First-principles data

With HISS, we obtain for oxygen interstitial (O_i) in amorphous In-Ga oxide with In:Ga = 2:1 (at a site where it rests at charge 0 as a peroxide ion, with O bonded to Ga at 2.14 Å, In at 2.24 Å, In at 2.44 Å, and O bonded to Ga at 2.05 Å, In at 2.23 Å, In at 2.40 Å, In at 2.63 Å) (remark: a learned potential made the glass; not checked against measurements, and a related check on crystals missed; a single hole may be bound too weakly; one site in one model) a U_eff of -0.75 eV.
Calculations on oxygen vacancy near the Al2O3/Ge(001) interface (in a-Al2O3 at a distance of 1.4 Å from interface 1, where the upper Ge(001) surface meets Al2O3, position coordinated to 1 Al and 1 Ge) with hybrid DFT (HSE06) (remark: one site in one model; includes a wider rearrangement of the stack; the carrier is trapped on other atoms nearby; not converged with the cell's size; a lower structure may be missing; this method missed its lab check) yield an effective correlation energy U for defect charge q = +1 of -0.66 eV.
With HISS, we obtain for low-density a-InGaZnO4 (5.24 g/cm³) with interstitial O (at a site where it rests at charge 0 as a peroxide ion, with O bonded to Ga at 1.93 Å, Zn at 2.25 Å, In at 2.48 Å, and O bonded to Zn at 2.11 Å, In at 2.15 Å, Zn at 2.38 Å) (remark: a learned potential made the glass; not checked against measurements, and a related check on crystals missed; a single hole may be bound too weakly; one site in one model; a lower form of another sort isn't counted) a U_eff of -0.95 eV.
With HISS, we obtain for an interface-adjacent O vacancy in the Al2O3/4H-SiC(0001) heterostructure (4.8 Å from the Si-face 4H-SiC (0001) interface (interface 1) into the amorphous Al2O3, bonded to 4 Al) (remark: one site in one model; a lower structure may be missing; the same calculation in HSE06 missed its lab check) an effective correlation energy U for defect charge q = +1 of -0.41 eV.
With DFT (r2SCAN), we obtain for O vacancy in the vicinity of the a-InGa3Zn2O8/a-Al2O3 interface (layer: amorphous Al2O3, distance from interface 1: 3.2 Å, bonded atoms: 4 Al) (remark: one site in one model; a lower structure may be missing; the same calculation in HSE06 missed its lab check) an effective correlation energy U for defect charge q = +1 of -0.26 eV.
With hybrid DFT (HSE06), we obtain for a substitutional nitrogen impurity (N_O) in an amorphous oxide of In and Ga in the atomic ratio 1:1 (O site originally coordinated by two Ga at 1.84 and 1.84 Å and one In at 2.18 Å) (remark: a learned potential made the glass; not checked against measurements, and a related check on crystals missed; a single hole may be bound too weakly; one site in one model; includes a lasting rearrangement of the glass) a U_eff of -0.04 eV.
With DD-PBE0, we obtain for a +2 charged peroxide defect (self-trapped holes) in amorphous indium gallium zinc oxide (In:Ga:Zn = 10:1:1) (on atoms near (within a few Å of) an O site of the highest valence state, which started with one Ga bond of 1.89 Å and In bonds of 2.10, 2.25 and 2.38 Å) (remark: a learned potential made the glass; not checked against measurements, and a related check on crystals missed; a single hole may be bound too weakly; one site in one model; includes a lasting rearrangement of the glass) a U_eff of -0.81 eV.
With hybrid DFT (HSE06), we obtain for molecular O2 trapped interstitially in an amorphous In/Ga/Zn oxide, In:Ga:Zn = 3:1:1 (site by a void, relaxed structure for q = 0: triplet O2, zero metal coordination on each O) (remark: a learned potential made the glass; not checked against measurements, and a related check on crystals missed; one site in one model) a U_eff of 0.54 eV.
With HISS, we obtain for oxygen interstitial (O_i) in amorphous In-Ga oxide with In:Ga = 3:1 (site with a peroxide configuration at q = 0, O–Ga and O–In bonds of 1.96 and 2.20 Å on one O and 1.88 and 2.56 Å on the other, respectively) (remark: a learned potential made the glass; not checked against measurements, and a related check on crystals missed; a single hole may be bound too weakly; one site in one model) a U_eff of -0.98 eV.
Calculations on O vacancy in the vicinity of the a-InGaZn4O7/a-HfO2 interface (z = 2.9 Å into a-InGaZn4O7 (z = 0 at interface 2), bonding neighbors: 1 Ga, 3 Zn) with TASK (remark: one site in one model; a lower structure may be missing; the same calculation in HSE06 missed its lab check) yield an effective correlation energy U for defect charge q = +1 of -0.38 eV.
With hybrid DFT (HSE06), we obtain for a-Ga2O3:O_i (site where the 0 charge state forms a peroxide anion, each O coordinated to two Ga, at 1.88 and 2.15 Å for one O and 1.98 and 2.08 Å for the other) (remark: a learned potential made the glass; not checked against measurements, and a related check on crystals missed; a single hole may be bound too weakly; one site in one model) a U_eff of -0.63 eV.
Calculations on self-trapped holes (a peroxide at charge +2) in amorphous In-Zn oxide (In:Zn = 1:3) (on atoms within a few Å of an O site at the top of the valence band, originally bonded to Zn at 1.96 Å, Zn at 2.03 Å, In at 2.17 Å, In at 2.18 Å) with HISS (remark: a learned potential made the glass; not checked against measurements, and a related check on crystals missed; a single hole may be bound too weakly; one site in one model; a lower form of another sort isn't counted) yield a U_eff of -0.75 eV.
With TASK, we obtain for O vacancy in the vicinity of the a-In3GaZn2O8/a-HfO2 interface (a-HfO2 side, 0.4 Å from interface 1, local coordination 2 Hf + 1 In + 1 Zn) (remark: one site in one model; includes a wider rearrangement of the stack; not converged with the cell's size; a lower structure may be missing; the same calculation in HSE06 missed its lab check) an effective correlation energy U for defect charge q = +1 of -0.51 eV.
Calculations on hydrogen interstitial close to the amorphous Al2O3/amorphous InGaZn4O7 interface (amorphous InGaZn4O7 layer, 3.9 Å away from interface 2, bonded to 1 oxygen when the charge is +1, and to 1 indium and 1 zinc when it is -1) with TASK (remark: one site in one model; includes a wider rearrangement of the stack; its depth differs with its charge; the same calculation in HSE06 missed its lab check) yield an effective correlation energy U for defect charge q = 0 of -3.21 eV.
With HISS, we obtain for N on O's site in amorphous Ga-Zn oxide (Ga:Zn = 1:2) (at an O site originally bonded to Ga at 1.85 Å, Zn at 1.97 Å, Zn at 2.02 Å, Zn at 2.12 Å) (remark: a learned potential made the glass; not checked against measurements, and a related check on crystals missed; a single hole may be bound too weakly; one site in one model) a U_eff of 1.32 eV.
Calculations on oxygen vacancy near the Al2O3/GaN(0001) interface (Ga-face (0001) GaN/a-Al2O3 interface 1, site 3.6 Å into the Al2O3, bonded to 3 Al) with HISS (remark: one site in one model; a lower structure may be missing; the same calculation in HSE06 missed its lab check) yield an effective correlation energy U for defect charge q = +1 of -0.07 eV.